{"compound": "a-HfO2/a-In3GaZn2O8 stack", "system": "Zn atom (bonded to 3 O at 1.82 to 1.93 Å; 3.4 Å from the defect's centre; 1.6 Å into the amorphous In3GaZn2O8 from the interface) at an O vacancy with 2 Al in place of 2 Hf beside it (charge 0; 1.1 Å into the amorphous HfO2 from the interface) in a stack", "method": "PBEsol ΔSCF on HSE06 geometries", "remark": "atoms' shifts narrowly missed their lab check; one small model of the interface; includes a wider rearrangement of the stack; atoms move off their sites", "Zn 2p core-level shift with respect to the mean binding energy in the interior of a-In3GaZn2O8 without the defect [eV]": 0.72, "initial-state term of the Zn 2p XPS chemical shift, measured from the mean peak position within the amorphous In3GaZn2O8 layer of the model without the defect [eV]": 0.81, "screening contribution to the Zn 2p binding-energy shift with respect to the average inside the a-In3GaZn2O8 without the defect [eV]": -0.09}
{"compound": "amorphous Ga-Zn mixed oxide with a molar Ga-to-Zn ratio of 1:2", "system": "Zn atom (neighbours O at 1.94, 2.03, 2.04 and 2.47 Å; H at 1.60 Å; nearest metal Zn at 2.92 Å; 1.6 Å from the defect) at interstitial H (charge -1; as H on metal; nearest metals Zn at 1.6 Å, Zn at 2.0 Å, Zn at 2.4 Å, Ga at 2.5 Å and Ga at 2.9 Å)", "method": "HSE06 ΔSCF on r2SCAN geometries", "remark": "not checked against measurements; a learned potential made the glass; usually not the lowest form at this charge; includes a lasting rearrangement of the glass; without the cell's charged background, about 0.2 eV higher per unit of positive charge", "Zn 2p BE shift vs. mean Zn BE of the defect-free film [eV]": -0.18}
{"compound": "amorphous Ga-Zn oxide (Ga:Zn = 1:1)", "system": "Zn atom (neighbours O at 1.86, 1.88 and 1.89 Å; nearest metal Zn at 2.98 Å; 2.13 Å from the defect) at an O vacancy (charge +2; the missing O was bonded to 4 Zn; nearest metals Zn at 1.8 Å, Zn at 2.1 Å, Zn at 2.4 Å, Zn at 2.5 Å and Ga at 3.0 Å)", "method": "HSE06 ΔSCF on r2SCAN geometries", "remark": "not checked against measurements; a learned potential made the glass; without the cell's charged background, about 0.2 eV higher per unit of positive charge", "Zn 2p BE shift vs. mean Zn BE of the defect-free film [eV]": 0.41}
{"compound": "zinc-blende ZnS", "space_group": "F-43m", "system": "Ag on Zn's site, charge -1, atom: Zn with 4 S at 2.28 to 2.35 Å, 3.8 Å from the defect", "method": "PBEsol ΔSCF on r2SCAN geometries", "remark": "such values missed their lab check, which had only other elements", "Zn 2p core-level shift (CLS) referenced to the ideal bulk crystal [eV]": -0.45}
{"compound": "amorphous Ga-Zn oxide (Ga:Zn = 1:5)", "system": "Zn atom (with a share of the trapped electrons; neighbours O at 1.96, 2.05 and 2.19 Å; nearest metal Zn at 2.64 Å; 1.65 Å from the defect) at an O vacancy (charge 0; the missing O was bonded to 4 Zn; nearest metals Zn at 1.6 Å, Zn at 1.7 Å, Zn at 1.7 Å, Zn at 2.0 Å and Zn at 3.1 Å)", "method": "LAK ΔSCF on r2SCAN geometries", "remark": "not checked against measurements; a learned potential made the glass", "Zn 2p BE shift vs. mean Zn BE of the defect-free film [eV]": 0.77}
{"compound": "amorphous In-Zn mixed oxide with a molar In-to-Zn ratio of 1:5", "system": "Zn atom (with a share of the trapped electrons; neighbours O at 1.87 and 2.00 Å; nearest metal Zn at 2.35 Å; 1.99 Å from the defect) at an O vacancy holding one H (charge -1; as H on metal; the missing O was bonded to 1 In and 3 Zn; nearest metals Zn at 1.9 Å, Zn at 2.0 Å, Zn at 2.1 Å, In at 2.6 Å and Zn at 3.1 Å)", "method": "r2SCAN ΔSCF", "remark": "not checked against measurements; a learned potential made the glass; metals trap two of the electrons, and in HSE06 such forms are almost never as stable as charge +1; without the cell's charged background, about 0.2 eV higher per unit of positive charge", "Zn 2p BE shift vs. mean Zn BE of the defect-free film [eV]": 0.51}
{"compound": "amorphous InGaZnO_x (In/Ga/Zn molar ratio 2/1/2)", "system": "Zn atom (neighbours O at 1.90, 1.95, 2.04 and 2.10 Å; nearest metal Zn at 3.03 Å), undefected host, quenched structure no. 5", "method": "LAK ΔSCF on r2SCAN geometries", "remark": "not checked against measurements; a learned potential made the glass", "Zn 2p BE shift vs. mean Zn BE of the defect-free film [eV]": 0.23}
{"compound": "amorphous In-Zn mixed oxide with a molar In-to-Zn ratio of 1:1", "system": "Zn atom (neighbours O at 1.86, 1.87 and 1.95 Å; nearest metal Zn at 2.56 Å; 2.09 Å from the defect) at an O vacancy (charge +2; the missing O was bonded to 1 In and 2 Zn; nearest metals Zn at 2.1 Å, Zn at 2.1 Å, In at 2.5 Å, In at 3.4 Å and Zn at 3.5 Å)", "method": "r2SCAN ΔSCF", "remark": "not checked against measurements; a learned potential made the glass; without the cell's charged background, about 0.2 eV higher per unit of positive charge", "Zn 2p BE shift vs. mean Zn BE of the defect-free film [eV]": 1.03}
{"compound": "amorphous InGaZnO_x (In/Ga/Zn molar ratio 3/1/1)", "system": "metal atom (of those within 4 Å) whose 1s level changes most at an O vacancy (charge +2)", "method": "LAK ΔSCF on r2SCAN geometries", "remark": "not checked against measurements; a learned potential made the glass; without the cell's charged background, about 0.2 eV higher per unit of positive charge; some sites include a lasting rearrangement of the glass", "average Zn 2p binding energy shift for 8 sites occupied by Zn, with respect to the Zn average in the defect-free film [eV]": 0.63, "ΔEB(Zn 2p) relative to the Zn average in the defect-free film (minimum of 8 Zn sites) [eV]": 0.14, "Eb(Zn 2p, highest of 8 Zn sites) − Eb(Zn 2p, defect-free film mean) [eV]": 0.97, "average Zn 2p binding energy shift of the 3 Zn atoms coordinated by 3 O, with respect to the Zn average in the defect-free film [eV]": 0.75, "average Zn 2p binding energy shift of the 5 Zn atoms coordinated by 4 O, with respect to the Zn average in the defect-free film [eV]": 0.56}
{"compound": "amorphous In-Ga-Zn oxide (In:Ga:Zn = 1:2:1)", "system": "Zn atom (neighbours O at 1.83, 1.86 and 1.90 Å; nearest metal Ga at 3.10 Å; 2.39 Å from the defect) at an O vacancy (charge +2; the missing O was bonded to 1 In, 1 Ga and 1 Zn; nearest metals Zn at 2.4 Å, Ga at 2.8 Å, In at 2.9 Å, Ga at 3.1 Å and Ga at 3.2 Å)", "method": "HSE06 ΔSCF on r2SCAN geometries", "remark": "not checked against measurements; a learned potential made the glass; without the cell's charged background, about 0.2 eV higher per unit of positive charge", "Zn 2p BE shift vs. mean Zn BE of the defect-free film [eV]": 0.92}
{"compound": "amorphous InGaZnO_x (In/Ga/Zn molar ratio 5/1/3)", "system": "Zn atom (neighbours O at 1.97, 2.04, 2.07 and 2.16 Å; H at 1.73 Å; nearest metal In at 2.99 Å; 1.52 Å from the defect) at an O vacancy holding one H (charge -1; as H on metal; the missing O was bonded to 1 In, 1 Ga and 1 Zn; nearest metals Zn at 1.5 Å, In at 2.1 Å, Ga at 2.5 Å, Zn at 3.3 Å and Zn at 3.4 Å)", "method": "LAK ΔSCF on r2SCAN geometries", "remark": "not checked against measurements; a learned potential made the glass; it may ionize in a larger cell; metals trap two of the electrons, and in HSE06 such forms are almost never as stable as charge +1; without the cell's charged background, about 0.2 eV higher per unit of positive charge", "Zn 2p BE shift vs. mean Zn BE of the defect-free film [eV]": -0.54}
{"compound": "amorphous In-Zn mixed oxide with a molar In-to-Zn ratio of 5:1", "system": "Zn atom (neighbours O at 1.93, 2.02 and 2.08 Å; H at 1.73 Å; nearest metal In at 3.09 Å; 1.73 Å from the defect) at an O vacancy holding one H (charge +1; as H on metal; the missing O was bonded to 2 In and 2 Zn; nearest metals Zn at 1.9 Å, In at 2.2 Å, In at 2.3 Å, Zn at 2.7 Å and In at 3.8 Å)", "method": "HSE06 ΔSCF on r2SCAN geometries", "remark": "not checked against measurements; a learned potential made the glass; without the cell's charged background, about 0.2 eV higher per unit of positive charge", "Zn 2p BE shift vs. mean Zn BE of the defect-free film [eV]": 0.29}